MnV4S8 in #194
functional: r²SCAN
principal component of the electric field gradient at the manganese site: -2.31 ×10²¹ V/m²
asymmetry parameter of the electric field gradient at Mn: 0.17
Mn NQCC (absolute value): 18.4 MHz
highest nuclear quadrupole resonance frequency of manganese: 5.50 MHz

AgMgCrF6 in P-31c
functional: r2SCAN+U
principal component of the electric field gradient at the chromium site: 0.82 ×10²¹ V/m²
asymmetry parameter of the electric field gradient at Cr: 0.00
Cr NQCC (absolute value): 2.99 MHz
highest nuclear quadrupole resonance frequency of chromium: 1.50 MHz
principal component of the electric field gradient at the fluorine site: 7.14 ×10²¹ V/m²
asymmetry parameter of the electric field gradient at F: 0.77